Task: estimate the DFT (LDA) result for AgBiNi₃Pd₃ [Amm2, No. 38] (remark: doubtful).
Answer: energy of mixing from Pd6AgBi and Ni6AgBi in the P4/mmm structure 33.27 meV/atom